First-principles data

HSE06 gives B1 Ge2 O7 Si1 (P1) a theoretical least direct gap of 5.22 eV.

r²SCAN, from the Fermi surface predicts that La3 Pt1 (Pnma) has a mean plasma frequency of 2.00 eV.

r²SCAN+rVV10 gives Na1 Nb1 Te2 (P6$_{3}$/mmc) a volume of 25.1 Å³ per atom.

r2SCAN predicts that Ca2 Cd4 Mg1 Na1 Pd2 (P4/mbm) has a density of 5.83 g/cm³, an energy above competing phases of 31 meV/atom, a cohesive energy of 2.38 eV/atom and a states at Fermi level of 0.43 per eV per atom.

r²SCAN, from the optical spectrum predicts that B1 N1 Ni1 Y1 (P4/nmm) has a plasma energy of the free electrons of 4.39 eV.

r²SCAN+rVV10 predicts that Rh2 Si3 Te3 (R-3) has a net moment of 0.00 μB per atom.

r2SCAN predicts that Ga2 Hg3 Mg6 (Ibam) has a net moment of 0.00 μB per atom.

G0W0@r²SCAN predicts that NbOCl2 (C2) (gap: G0W0, wavelength: 589, thickness: 500) has a theoretical band gap by G0W0 to which the spectrum is moved of 2.30 eV.

r2SCAN gives Br2 Li3 N3 (C2) a net moment of 0.00 μB per atom.

r2SCAN predicts that WGaAl4 (P6322) has a resistivity at 300 K of 9.4 μΩ cm.

r²SCAN+rVV10 gives Ga1 Pt1 Ti1 (P6$_{3}$/mmc) a field gradient Vzz at Ga of 9.43 10²¹ V/m², an asymmetry η of the gradient at Ga of 0.00, a quadrupole resonance frequency of ⁶⁹Ga of 19.49 MHz and a quadrupole coupling of ⁶⁹Ga of 38.98 MHz.

PBEsol predicts that Ca1 Ga1 Si1 (P-6m2) has a London penetration depth without defects of 69 nm, a coherence length without defects of 59 nm, a spread of the superconducting gap over the Fermi surface of 84 % and a product of λ and the phonons' mean square energy of 208 meV².